{"compound": "α-cristobalite SiO2(101) with 4.9 single silanols per nm²", "system": "reaction Zn-O-H* + Ti(OMe)4 → Zn-O-Ti(OMe)3* + MeOH (next cycle's ligand exchange; following O-H* + ZnMe2 → O-ZnMe* + CH4 and then O-ZnMe* + H2O → O-Zn(OH)* + CH4; the grafted Zn is bonded to one O and one OH of the surface), 1.63 nm² cell", "method": "transition-state theory on HSE06-D3(BJ)//r2SCAN+rVV10", "remark": "r2SCAN+rVV10 missed its lab check on barriers; the products lie above the transition state", "log10 of the rate constant of crossing the barrier in s⁻¹ (from the adsorbed state, 100 °C)": 3.2, "log10 of the rate constant of crossing the barrier in s⁻¹ (from the adsorbed state, 200 °C)": 5.2, "log10 of the rate constant of crossing the barrier in s⁻¹ (from the adsorbed state, 300 °C)": 6.5, "log10 of the rate constant of crossing the barrier in s⁻¹ (from the adsorbed state, 400 °C)": 7.4}